Calculations on the band of the Si-N stretch of NH2 bonded to Hf and Si (one mode per cell) at the reacting site after the step N-H* + HfCl4 → N-HfCl3* + HCl on Si(100)-2×1 saturated with one NH2 and one H per dimer (NH2 groups aligned on one side of the row) (1.2 nm² cell) with r2SCAN+rVV10 (remark: the product may have lower forms) yield a vibrational frequency in the harmonic approximation of 660 cm^-1 and a harmonic wavenumber with deuterium substituted for hydrogen of 635 cm^-1.